Calculated properties

## a free-standing (011) film of 5 cation layers cut from polar orthorhombic (Pmn21) HfO2, indexed on a 3.4 × 5.1 × 3.8 Å cell, at -1.5% biaxial strain, bare, faces named by its polarization as cut
r2SCAN+rVV10 results
remark: not checked against measurements; the film left that phase as it relaxed, and what it became depends on the search
excess stress per face along the cell's 6.71 Å edge (positive if tensile): 5.61 N/m
excess stress per face perpendicular to the cell's 6.71 Å edge (positive if tensile): 0.17 N/m
magnitude of the shear excess stress per face along the cell's 6.71 Å edge: 1.83 N/m